{"compound": "WTa₇Ge₈As₈", "space_group": "P4mm", "method": "r2SCAN", "net magnetic moment μ [μB per atom]": 0.00}
{"compound": "AgBa₂F₈", "space_group": "Immm", "method": "r2SCAN", "maximum on-site magnetic moment [μB]": 0.47, "J_s [T]": 0.00, "FM stabilisation energy against the most favourable competing order [meV per magnetic atom]": -1}